Computed values

Task: estimate the transition-state theory on HSE06-D3(BJ)//r2SCAN+rVV10 result for the reaction O-H* + Ru(EtCp)2 → O-Ru(EtCp)* + EtCpH (Ru(EtCp)2 = bis(ethylcyclopentadienyl)ruthenium) at a full inhibitor layer of (dimethylamino)trimethylsilane (bound by SiMe3(NMe2) + H* → SiC3H9* + C2H7N; 3.1 per nm²), less one molecule per cell, on hydroxylated monoclinic HfO₂(1̄11) slab with a terminal OH density of 2.3 nm⁻² and a bridging OH density of 2.3 nm⁻² (lateral cell area 1.31 nm², under 10 Pa of gas) (remark: not checked against measurements; the reference layer relaxed to a lower form; with estimated vibrations).
Answer: Arrhenius E_a of the reaction from the adsorbed state at 250 °C 2.40 eV, log10 of the forward rate constant from the adsorbed state (s⁻¹) at 250 °C -10.0 and log10 of the fraction of impinging molecules that react at 250 °C -23.4